DFT results

Calculations on neutral interstitial Pt (Pt$_\text{i}$) in Pt$_4$Ge$_3$Si$_3$ in P$\bar{6}$m2 (30-atom cell) with GGA-PBE yield a density of states within about 0.4 eV of the Fermi energy of 0.339 states/eV per atom.
Calculations on a neutral Nb-on-W antisite defect (Nb$_\text{W}$) in NbWSe$_2$Te$_2$ in P$\bar{6}$m2 (24-atom cell) with r²SCAN (remark: doubtful: the average over energy may be far from the value at the Fermi level itself, and can even change the other way) yield a density of states within about 0.4 eV of the Fermi energy of 0.604 states/eV per atom.
With r²SCAN, we obtain for a Nb substitutional on Mo (Nb$_\text{Mo}$) (site 1 of 2) in delta-MoN in P6$_3$mc (1 in 16) a density of states within about 0.4 eV of the Fermi energy of 0.389 states/eV per atom.
Calculations on a neutral vacant Mo site (Va$_\text{Mo}$) (next to 4 Mo and 4 Re) in Mo$_3$Re intermetallic in P4/mmm (32-atom cell) with r²SCAN yield a density of states within about 0.4 eV of the Fermi energy of 0.717 states/eV per atom.
Calculations on Zr$_3$VC$_2$N$_2$ in C2/m with revTPSS yield a density of states within about 0.4 eV of the Fermi energy of 0.355 states/eV per atom.
With GGA-PBE, we obtain for a neutral interstitial H atom (H$_\text{i}$) in TiNbAl$_6$ intermetallic in C2/m (24-atom cell) a density of states within about 0.4 eV of the Fermi energy of 0.256 states/eV per atom.
With r²SCAN, we obtain for a Nb substitutional on vanadium (Nb$_\text{V}$) in Ta$_2$VB$_6$ (tantalum vanadium boride) in R$\bar{3}$m (1 in 4) a density of states within about 0.4 eV of the Fermi energy of 0.363 states/eV per atom.
Calculations on a C substitutional on N (C$_\text{N}$) (next to 6 Mo) in WMo$_3$N$_4$ (tungsten molybdenum nitride) in P$\bar{3}$m1 (1 in 16) with GGA-PBEsol yield a density of states within about 0.4 eV of the Fermi energy of 0.375 states/eV per atom.